Crystal, System, Method, Remark, Isotropic ⁶⁹Ga hyperfine coupling a [MHz], Axial ⁶⁹Ga hyperfine coupling b (A∥ = a + 2b) [MHz]
hexagonal gallium nitride, "substitutional W on the Ga site, charge +2, spin 1/2, about Cs symmetry, nucleus: Ga with 4 N at 1.92 to 2.01 Å, 3.23 Å from the atom with the most spin", r2SCAN on HSE06 geometries, the isotropic part lacks core polarization; in a test radical the isotropic part was over 25% off the all-electron value, 158, 7.25